First-principles data

DD-PBE0 run on Zr-substituted Hf site at the (-111) twin boundary of monoclinic-phase HfO2, defect charge 0, 1 atom per 1.32 nm² of GB plane (remark: not checked against measurements) finished: minimum segregation energy over all sites, relative to a substitutional site in bulk HfO2 (negative if bound) = -0.10 eV